Calculated properties

Compound  Symmetry  Method  Permittivity at 633 nm (ε1)  Permittivity at 633 nm (ε2)
Ca$_2$Pt$_3$Ga  R$\bar{3}$m, rhombohedral  r2SCAN meta-GGA  -9.0  20
Sc$_3$IrAu$_2$  P4/mmm, tetragonal  r2SCAN meta-GGA  -4.0  6.8
Pd$_3$AgZn$_{12}$  P4/mmm, tetragonal  r2SCAN meta-GGA  -13  14
Sc$_2$Cu$_3$Ga  Fmmm, orthorhombic  r2SCAN meta-GGA  -9.7  12
Cu$_4$GaP$_{10}$  R3m, rhombohedral  r2SCAN meta-GGA  17  6.3
CaNi5Ga7  Imm2  r2SCAN meta-GGA  -4.5  15
ScPdAgIn  F$\bar{4}$3m, cubic  r2SCAN meta-GGA  -4.7  7.8
BaRh$_3$Ge$_2$  Imma, orthorhombic  r2SCAN meta-GGA  1.9  19
Mn$_2$RuSi  F$\bar{4}$3m, cubic  r2SCAN meta-GGA  7.3  22
MoGa12Al6  R-3  r2SCAN meta-GGA  -16  36
Li3Mg3In2  R3m  r2SCAN meta-GGA  25  39
LaNi$_4$P$_2$  P4$_2$/mnm, tetragonal  r2SCAN meta-GGA  -0.15  18